DFT results

| Formula | Symmetry | System | Theory | Remark | Result | experimental value |
|---|---|---|---|---|---|---|
| Fe<sub>7</sub>Ga<sub>4</sub>Al<sub>20</sub> | Pm-3 | (201) slab, non-spin-polarized | r²SCAN | may be polar | γ<sub>surf</sub> 1.72 J m⁻² | - |
| AuGaSe<sub>2</sub> | Ibam | - | r2SCAN+rVV10 | - | heat of formation -0.46 eV atom⁻¹ | - |
| In<sub>8</sub>SnO<sub>8</sub> | Fm-3m | (210) slab | r²SCAN | - | γ<sub>surf</sub> 0.43 J m⁻² | - |
| Ni<sub>2</sub>Ga | Pnma | - | r²SCAN | - | total magnetic moment per atom 0.00 μ_B/atom | - |
| NiPt(CN)<sub>6</sub> (nickel hexacyanoplatinate) | Fm-3m | - | HSE06 | - | calculated smallest direct gap 6.13 eV | - |
| Mg<sub>2</sub>CoRhO<sub>6</sub> | R3 | - | r²SCAN | - | average volume per atom 9.6 Å³/atom | - |
| CaPt<sub>2</sub>Be<sub>2</sub> | I4/mmm | (116) slab | LDA | - | E<sub>vac</sub> − E<sub>F</sub> 3.94 eV | - |
| Ruddlesden–Popper Sr<sub>4</sub>V<sub>3</sub>O<sub>10</sub> | - | - | r2SCAN, from the optical spectrum | - | intraband plasma frequency 2.49 eV | - |
| Ba<sub>2</sub>ZrTiO<sub>6</sub> | Fm-3m | - | B3LYP | - | total magnetic moment per atom 0.00 μ_B/atom | - |
| YGe<sub>2</sub>Si | Cmcm | - | r2SCAN+rVV10 | - | B<sub>0</sub> 86 GPa | - |
| AgMg2AlSe4 | I-42m | - | r2SCAN+rVV10 | - | shear modulus 17 GPa; Young modulus 47 GPa | - |
| RbSbTeO<sub>6</sub> | Imma | - | r²SCAN | - | calculated energy band gap 1.78 eV | - |
| ZrNb7 | Im-3m | - | r²SCAN | - | theoretical density 8.30 g cm⁻³; energy relative to the most stable decomposition products 60 meV atom⁻¹; cohesion energy 6.28 eV atom⁻¹; N(E<sub>F</sub>) 1.50 per eV per atom | - |
| LaTa<sub>2</sub>O<sub>6</sub> | Pnma | - | r²SCAN | - | polarization contrast in reflectance at 633 nm 4 points | - |
| super-tetragonal bismuth ferrite | - | - | r2SCAN+U | - | total magnetic moment per atom 0.00 μ_B/atom | BiFeO3 (perovskite): saturation moment per atom = 0.01 μB (in a saturating field, 5 K, weak ferromagnetism of canted antiferromagnet, epitaxial film, SQUID magnetometry) |
| Ir<sub>4</sub>Ga<sub>5</sub>P | Pna2<sub>1</sub> | (102) slab | PBEsol | - | γ<sub>surf</sub> 1.83 J m⁻² | - |
| Be<sub>4</sub>AlSbTe<sub>4</sub> | R3m | - | r2SCAN+rVV10 | - | theoretical density 4.84 g cm⁻³; energy relative to the most stable decomposition products 42 meV atom⁻¹; cohesion energy 3.59 eV atom⁻¹ | - |
| CoAsS | Pmn21 | - | HSE06 | - | calculated smallest direct gap 1.78 eV | - |
| Tl2Sb2O(PO4)2 | P21/c | (011) surface | r²SCAN | perhaps lowered by a distortion | γ<sub>surf</sub> 0.20 J m⁻² | - |
| PbSnGe2Te4 | R3m | - | r2SCAN+rVV10 | - | theoretical density 6.79 g cm⁻³; energy relative to the most stable decomposition products 39 meV atom⁻¹; cohesion energy 3.28 eV atom⁻¹ | - |
| TmHF2 | P-3m1 | - | r²SCAN | - | heat of formation -3.12 eV atom⁻¹ | - |
| PaFe<sub>4</sub>P<sub>12</sub> | Im-3 | - | r²SCAN | - | heat of formation -0.56 eV atom⁻¹ | - |
| Mg<sub>2</sub>IrTcO<sub>6</sub> | P1 | - | r²SCAN | - | heat of formation -1.91 eV atom⁻¹ | - |
| MnCu<sub>2</sub> | I4/mmm | - | r²SCAN | - | theoretical density 8.03 g cm⁻³; energy relative to the most stable decomposition products 15 meV atom⁻¹; cohesion energy 3.72 eV atom⁻¹; N(E<sub>F</sub>) 0.27 per eV per atom | - |